Computed values

a-HfO2 with OH coverage of 6.7 nm⁻², Cl atom (bonded to Nb; Cl-Nb 2.32 Å; one of 3 alike) of intact adsorbed NbCl5, coverage = 0.84/nm2 | PBEsol ΔSCF on r2SCAN+rVV10 geometries (remark: its lab check passed, but had no case like this; one small patch, and a learned potential made the glass; a bond of the surface opens) | Cl 2p3/2 BE (vs. E_vac of the adsorbate-free surface, one-point calibration to experiment): 202.76 eV
β-phase Si3N4 (0001) surface with areal densities of 6.0 NH2/nm² and 6.0 NH/nm², band of the antisymmetric Mo-C stretch of C bonded to Mo and O (3 modes per cell) at the reacting site after the step Mo(CO)6 → Mo(CO)5* + CO, 1.5 nm² surface cell | rev-vdW-DF2 (remark: not checked against measurements; the product may have lower forms; less sure, as it couples to atoms that were held) | integrated IR absorption intensity per cell, polarised along the surface normal: 3.2 km/mol